First-principles data

rev-vdW-DF2 run on Ru(CO) adsorbed on Ru(0001) with an O precoverage of 11.8 nm⁻², slab area 1.02 × 10⁻¹⁴ cm² per cell (remark: this method missed its lab check on clean surfaces) finished: E_f (vs. Ru(s), CH₄(g), H₂O(g), H₂(g)) = 2.90 eV, ΔΔE_ads vs. clean surface (positive = weaker binding) = 0.64 eV
rev-vdW-DF2 run on Mo(N(CH₃)₂) fragment adsorbed on the (321) surface of molybdenum (remark: this method missed its lab check) finished: E_f (vs. Mo(s), CH₄(g), NH₃(g), H₂(g)) = 0.92 eV